Computed values

Formula & Case & Functional & Average length of the N–Ni bonds anchoring the molecules to the surface [angstrom] & Average length of the N–Al bonds anchoring the molecules to the surface [angstrom] & Mean Bader charge summed over the atoms of a molecule's largest adsorbed fragment [e] & Change in cell dipole moment relative to the uninhibited surface, positive with the positive end outward [e Å] \\
\hline
bare NiAl(110) surface & inhibitor layer of aniline (bound by aniline → C6H6N* + ½ H2), 0.92 nm² surface unit cell, packing density 1.1 molecules/nm² & r2SCAN+rVV10 & 2.08 & 1.93 & -0.71 & 0.36 \\